CaCsI3(10-10) slab (space group R-3c, No. 167), slab thickness = 7.5 Å by HSE06 hybrid DFT → calculated band gap 4.55 eV